Simulation summary

- (101) face of low cristobalite (SiO2) bearing 4.9 Cl atoms per nm², etch step (*O)SiCl3 + HCl(g) + H2O(g) → *OH + H2O(g) + SiCl4(g) (HCl breaking the last Si-O back bond, with H2O as the proton's relay; once the site has reacted with 2 HCl), simulation cell of 1.63 nm²: r2SCAN+rVV10 length of the new O-H bond in the product 0.98 Å